{"formula": "IrAu3", "sg": "No. 221", "xc": "r2SCAN-L", "⟨v_F⟩ [10⁵ m/s]": 3.827}